{"formula": "rhombohedral bismuth telluride", "sg": "R-3m, No. 166", "case": "W incorporated on the Bi sublattice (W_{Bi})", "xc": "hybrid DFT (HSE06)", "nearest-neighbour W–Te distance, charge state +3 [Å]": 2.59, "W off-site displacement, q = +3 [Å]": 0.06, "nearest-neighbour W–Te distance, charge state +1 [Å]": 2.74, "W off-site displacement, q = +1 [Å]": 0.22, "nearest-neighbour W–Te distance, charge state 0 [Å]": 2.80, "W off-site displacement, q = 0 [Å]": 0.27}